First-principles data

Calculations on gaseous FeCl3 (name: iron trichloride) with binary-encounter-Bethe (BEB) theory on Hartree-Fock orbitals with an ωB97M-V threshold (remark: not checked against measurements; Hartree-Fock's electronic state may differ from DFT's) yield an electron-impact ionization rate constant (Maxwellian EEDF, Te = 2 eV) of 1.3e-16 m³/s, an electron-impact ionization rate constant (Maxwellian EEDF, Te = 3 eV) of 1.5e-15 m³/s, an electron-impact ionization rate constant (Maxwellian EEDF, Te = 5 eV) of 1.3e-14 m³/s and an electron-impact ionization rate constant (Maxwellian EEDF, Te = 10 eV) of 7.4e-14 m³/s. With binary-encounter-Bethe (BEB) theory on Hartree-Fock orbitals with an ωB97M-V threshold, we obtain for gaseous GaCl2(OtBu) (name: (tert-butoxo)dichlorogallium) (remark: not checked against measurements) an electron-impact ionization rate constant (Maxwellian EEDF, Te = 2 eV) of 2.8e-16 m³/s, an electron-impact ionization rate constant (Maxwellian EEDF, Te = 3 eV) of 2.8e-15 m³/s, an electron-impact ionization rate constant (Maxwellian EEDF, Te = 5 eV) of 2.1e-14 m³/s and an electron-impact ionization rate constant (Maxwellian EEDF, Te = 10 eV) of 1.3e-13 m³/s. Calculations on gaseous HfCpH (name: (cyclopentadienyl)hydridohafnium) with binary-encounter-Bethe (BEB) theory on Hartree-Fock orbitals with an ωB97M-V threshold (remark: not checked against measurements; Hartree-Fock's electronic state may differ from DFT's; a ground state's spin is unsure; spin-contaminated; a structure keeps a stray imaginary mode) yield an electron-impact ionization rate constant (Maxwellian EEDF, Te = 2 eV) of 1.9e-15 m³/s, an electron-impact ionization rate constant (Maxwellian EEDF, Te = 3 eV) of 9.1e-15 m³/s, an electron-impact ionization rate constant (Maxwellian EEDF, Te = 5 eV) of 3.9e-14 m³/s and an electron-impact ionization rate constant (Maxwellian EEDF, Te = 10 eV) of 1.5e-13 m³/s. Calculations on gaseous Ni(allyl)2 (name: bis(allyl)nickel) with binary-encounter-Bethe (BEB) theory on Hartree-Fock orbitals with an ωB97M-V threshold (remark: not checked against measurements; Hartree-Fock's electronic state may differ from DFT's) yield an electron-impact ionization rate constant (Maxwellian EEDF, Te = 2 eV) of 9.9e-16 m³/s, an electron-impact ionization rate constant (Maxwellian EEDF, Te = 3 eV) of 5.4e-15 m³/s, an electron-impact ionization rate constant (Maxwellian EEDF, Te = 5 eV) of 2.7e-14 m³/s and an electron-impact ionization rate constant (Maxwellian EEDF, Te = 10 eV) of 1.2e-13 m³/s. With binary-encounter-Bethe (BEB) theory on Hartree-Fock orbitals with an ωB97M-V threshold, we obtain for gaseous Zn(iBu) (name: isobutylzinc) (remark: not checked against measurements) an electron-impact ionization rate constant (Maxwellian EEDF, Te = 2 eV) of 8.7e-16 m³/s, an electron-impact ionization rate constant (Maxwellian EEDF, Te = 3 eV) of 4.6e-15 m³/s, an electron-impact ionization rate constant (Maxwellian EEDF, Te = 5 eV) of 2.3e-14 m³/s and an electron-impact ionization rate constant (Maxwellian EEDF, Te = 10 eV) of 1e-13 m³/s. With binary-encounter-Bethe (BEB) theory on Hartree-Fock orbitals with an ωB97M-V threshold, we obtain for gaseous Fe(CO)5 (name: pentacarbonyliron) (remark: not checked against measurements; its ionization threshold is unsure; Hartree-Fock's electronic state may differ from DFT's) an electron-impact ionization rate constant (Maxwellian EEDF, Te = 2 eV) of 3.4e-16 m³/s, an electron-impact ionization rate constant (Maxwellian EEDF, Te = 3 eV) of 2.1e-15 m³/s, an electron-impact ionization rate constant (Maxwellian EEDF, Te = 5 eV) of 1.3e-14 m³/s and an electron-impact ionization rate constant (Maxwellian EEDF, Te = 10 eV) of 7.5e-14 m³/s. Calculations on gaseous AsHEt (name: ethylhydridoarsenic) with binary-encounter-Bethe (BEB) theory on Hartree-Fock orbitals with an ωB97M-V threshold (remark: not checked against measurements) yield an electron-impact ionization rate constant (Maxwellian EEDF, Te = 2 eV) of 4.5e-16 m³/s, an electron-impact ionization rate constant (Maxwellian EEDF, Te = 3 eV) of 3e-15 m³/s, an electron-impact ionization rate constant (Maxwellian EEDF, Te = 5 eV) of 1.7e-14 m³/s and an electron-impact ionization rate constant (Maxwellian EEDF, Te = 10 eV) of 7.9e-14 m³/s. With binary-encounter-Bethe (BEB) theory on Hartree-Fock orbitals with an ωB97M-V threshold, we obtain for gaseous Zr(NEt2)4 (name: tetrakis(diethylamido)zirconium) (remark: not checked against measurements; Hartree-Fock's electronic state may differ from DFT's) an electron-impact ionization rate constant (Maxwellian EEDF, Te = 2 eV) of 1.6e-15 m³/s, an electron-impact ionization rate constant (Maxwellian EEDF, Te = 3 eV) of 1.1e-14 m³/s, an electron-impact ionization rate constant (Maxwellian EEDF, Te = 5 eV) of 6.9e-14 m³/s and an electron-impact ionization rate constant (Maxwellian EEDF, Te = 10 eV) of 3.7e-13 m³/s. With binary-encounter-Bethe (BEB) theory on Hartree-Fock orbitals with an ωB97M-V threshold, we obtain for gaseous In(CH2Ph)Cl2 (name: (benzyl)dichloroindium) (remark: not checked against measurements) an electron-impact ionization rate constant (Maxwellian EEDF, Te = 2 eV) of 6.6e-16 m³/s, an electron-impact ionization rate constant (Maxwellian EEDF, Te = 3 eV) of 5.1e-15 m³/s, an electron-impact ionization rate constant (Maxwellian EEDF, Te = 5 eV) of 3.2e-14 m³/s and an electron-impact ionization rate constant (Maxwellian EEDF, Te = 10 eV) of 1.7e-13 m³/s. Calculations on gaseous AsHBr2 (name: dibromoarsine) with binary-encounter-Bethe (BEB) theory on Hartree-Fock orbitals with an ωB97M-V threshold (remark: not checked against measurements) yield an electron-impact ionization rate constant (Maxwellian EEDF, Te = 2 eV) of 3.7e-16 m³/s, an electron-impact ionization rate constant (Maxwellian EEDF, Te = 3 eV) of 3.1e-15 m³/s, an electron-impact ionization rate constant (Maxwellian EEDF, Te = 5 eV) of 2e-14 m³/s and an electron-impact ionization rate constant (Maxwellian EEDF, Te = 10 eV) of 9.6e-14 m³/s. With binary-encounter-Bethe (BEB) theory on Hartree-Fock orbitals with an ωB97M-V threshold, we obtain for gaseous SnMe2F2 (name: difluorodimethyltin) (remark: not checked against measurements) an electron-impact ionization rate constant (Maxwellian EEDF, Te = 2 eV) of 9e-17 m³/s, an electron-impact ionization rate constant (Maxwellian EEDF, Te = 3 eV) of 9.8e-16 m³/s, an electron-impact ionization rate constant (Maxwellian EEDF, Te = 5 eV) of 8.4e-15 m³/s and an electron-impact ionization rate constant (Maxwellian EEDF, Te = 10 eV) of 5.5e-14 m³/s. Calculations on gaseous GaO(OH) (name: hydroxooxogallium) with binary-encounter-Bethe (BEB) theory on Hartree-Fock orbitals with an ωB97M-V threshold (remark: not checked against measurements) yield an electron-impact ionization rate constant (Maxwellian EEDF, Te = 2 eV) of 1.7e-16 m³/s, an electron-impact ionization rate constant (Maxwellian EEDF, Te = 3 eV) of 1.3e-15 m³/s, an electron-impact ionization rate constant (Maxwellian EEDF, Te = 5 eV) of 8.2e-15 m³/s and an electron-impact ionization rate constant (Maxwellian EEDF, Te = 10 eV) of 4.1e-14 m³/s. Calculations on gaseous SeEtCl (name: chloro(ethyl)selenium) with binary-encounter-Bethe (BEB) theory on Hartree-Fock orbitals with an ωB97M-V threshold (remark: not checked against measurements) yield an electron-impact ionization rate constant (Maxwellian EEDF, Te = 2 eV) of 4.6e-16 m³/s, an electron-impact ionization rate constant (Maxwellian EEDF, Te = 3 eV) of 3.2e-15 m³/s, an electron-impact ionization rate constant (Maxwellian EEDF, Te = 5 eV) of 1.9e-14 m³/s and an electron-impact ionization rate constant (Maxwellian EEDF, Te = 10 eV) of 9.4e-14 m³/s. With binary-encounter-Bethe (BEB) theory on Hartree-Fock orbitals with an ωB97M-V threshold, we obtain for gaseous SiMe2(SMe) (name: (methanethiolato)dimethylsilicon) (remark: not checked against measurements) an electron-impact ionization rate constant (Maxwellian EEDF, Te = 2 eV) of 9.3e-16 m³/s, an electron-impact ionization rate constant (Maxwellian EEDF, Te = 3 eV) of 5.2e-15 m³/s, an electron-impact ionization rate constant (Maxwellian EEDF, Te = 5 eV) of 2.7e-14 m³/s and an electron-impact ionization rate constant (Maxwellian EEDF, Te = 10 eV) of 1.2e-13 m³/s. With binary-encounter-Bethe (BEB) theory on Hartree-Fock orbitals with an ωB97M-V threshold, we obtain for gaseous FeOCl (name: chlorooxoiron) (remark: not checked against measurements; its ionization threshold is unsure; Hartree-Fock's electronic state may differ from DFT's; a ground state's spin is unsure) an electron-impact ionization rate constant (Maxwellian EEDF, Te = 2 eV) of 1e-16 m³/s, an electron-impact ionization rate constant (Maxwellian EEDF, Te = 3 eV) of 1e-15 m³/s, an electron-impact ionization rate constant (Maxwellian EEDF, Te = 5 eV) of 7.9e-15 m³/s and an electron-impact ionization rate constant (Maxwellian EEDF, Te = 10 eV) of 4.5e-14 m³/s. With binary-encounter-Bethe (BEB) theory on Hartree-Fock orbitals with an ωB97M-V threshold, we obtain for gaseous SeMe(NCO) (name: (isocyanato)(methyl)selenium) (remark: not checked against measurements) an electron-impact ionization rate constant (Maxwellian EEDF, Te = 2 eV) of 3.8e-16 m³/s, an electron-impact ionization rate constant (Maxwellian EEDF, Te = 3 eV) of 2.5e-15 m³/s, an electron-impact ionization rate constant (Maxwellian EEDF, Te = 5 eV) of 1.5e-14 m³/s and an electron-impact ionization rate constant (Maxwellian EEDF, Te = 10 eV) of 7.3e-14 m³/s. Calculations on gaseous TaMe3 (name: trimethyltantalum) with binary-encounter-Bethe (BEB) theory on Hartree-Fock orbitals with an ωB97M-V threshold (remark: not checked against measurements; Hartree-Fock's electronic state may differ from DFT's; a ground state's spin is unsure; spin-contaminated) yield an electron-impact ionization rate constant (Maxwellian EEDF, Te = 2 eV) of 1.6e-15 m³/s, an electron-impact ionization rate constant (Maxwellian EEDF, Te = 3 eV) of 7.3e-15 m³/s, an electron-impact ionization rate constant (Maxwellian EEDF, Te = 5 eV) of 3.2e-14 m³/s and an electron-impact ionization rate constant (Maxwellian EEDF, Te = 10 eV) of 1.3e-13 m³/s. With binary-encounter-Bethe (BEB) theory on Hartree-Fock orbitals with an ωB97M-V threshold, we obtain for gaseous GeI3 (name: triiodogermyl radical) (remark: not checked against measurements) an electron-impact ionization rate constant (Maxwellian EEDF, Te = 2 eV) of 9.9e-16 m³/s, an electron-impact ionization rate constant (Maxwellian EEDF, Te = 3 eV) of 7.1e-15 m³/s, an electron-impact ionization rate constant (Maxwellian EEDF, Te = 5 eV) of 3.9e-14 m³/s and an electron-impact ionization rate constant (Maxwellian EEDF, Te = 10 eV) of 1.7e-13 m³/s. With binary-encounter-Bethe (BEB) theory on Hartree-Fock orbitals with an ωB97M-V threshold, we obtain for gaseous ZrCpH3 (name: (cyclopentadienyl)trihydridozirconium) (remark: not checked against measurements; Hartree-Fock's electronic state may differ from DFT's) an electron-impact ionization rate constant (Maxwellian EEDF, Te = 2 eV) of 5.5e-16 m³/s, an electron-impact ionization rate constant (Maxwellian EEDF, Te = 3 eV) of 4.2e-15 m³/s, an electron-impact ionization rate constant (Maxwellian EEDF, Te = 5 eV) of 2.5e-14 m³/s and an electron-impact ionization rate constant (Maxwellian EEDF, Te = 10 eV) of 1.2e-13 m³/s. With binary-encounter-Bethe (BEB) theory on Hartree-Fock orbitals with an ωB97M-V threshold, we obtain for gaseous GaF3(NCMe) (name: (acetonitrile)trifluorogallium) (remark: not checked against measurements; its ionization threshold is unsure) an electron-impact ionization rate constant (Maxwellian EEDF, Te = 2 eV) of 4.2e-17 m³/s, an electron-impact ionization rate constant (Maxwellian EEDF, Te = 3 eV) of 6.1e-16 m³/s, an electron-impact ionization rate constant (Maxwellian EEDF, Te = 5 eV) of 6.4e-15 m³/s and an electron-impact ionization rate constant (Maxwellian EEDF, Te = 10 eV) of 4.8e-14 m³/s. Calculations on gaseous NI (name: nitrogen monoiodide) with binary-encounter-Bethe (BEB) theory on Hartree-Fock orbitals with an ωB97M-V threshold (remark: not checked against measurements; its ionization threshold is unsure) yield an electron-impact ionization rate constant (Maxwellian EEDF, Te = 2 eV) of 2.6e-16 m³/s, an electron-impact ionization rate constant (Maxwellian EEDF, Te = 3 eV) of 2e-15 m³/s, an electron-impact ionization rate constant (Maxwellian EEDF, Te = 5 eV) of 1.2e-14 m³/s and an electron-impact ionization rate constant (Maxwellian EEDF, Te = 10 eV) of 5.3e-14 m³/s. With binary-encounter-Bethe (BEB) theory on Hartree-Fock orbitals with an ωB97M-V threshold, we obtain for gaseous SrMe (name: methylstrontium) (remark: not checked against measurements) an electron-impact ionization rate constant (Maxwellian EEDF, Te = 2 eV) of 5.4e-15 m³/s, an electron-impact ionization rate constant (Maxwellian EEDF, Te = 3 eV) of 1.7e-14 m³/s, an electron-impact ionization rate constant (Maxwellian EEDF, Te = 5 eV) of 5e-14 m³/s and an electron-impact ionization rate constant (Maxwellian EEDF, Te = 10 eV) of 1.3e-13 m³/s. With binary-encounter-Bethe (BEB) theory on Hartree-Fock orbitals with an ωB97M-V threshold, we obtain for gaseous SiHBr2 (name: dibromosilyl radical) (remark: not checked against measurements) an electron-impact ionization rate constant (Maxwellian EEDF, Te = 2 eV) of 4e-16 m³/s, an electron-impact ionization rate constant (Maxwellian EEDF, Te = 3 eV) of 3.1e-15 m³/s, an electron-impact ionization rate constant (Maxwellian EEDF, Te = 5 eV) of 1.9e-14 m³/s and an electron-impact ionization rate constant (Maxwellian EEDF, Te = 10 eV) of 9.1e-14 m³/s. With binary-encounter-Bethe (BEB) theory on Hartree-Fock orbitals with an ωB97M-V threshold, we obtain for gaseous Mg(OAc) (name: (acetato)magnesium) (remark: not checked against measurements) an electron-impact ionization rate constant (Maxwellian EEDF, Te = 2 eV) of 1.1e-15 m³/s, an electron-impact ionization rate constant (Maxwellian EEDF, Te = 3 eV) of 4.7e-15 m³/s, an electron-impact ionization rate constant (Maxwellian EEDF, Te = 5 eV) of 1.9e-14 m³/s and an electron-impact ionization rate constant (Maxwellian EEDF, Te = 10 eV) of 7.5e-14 m³/s.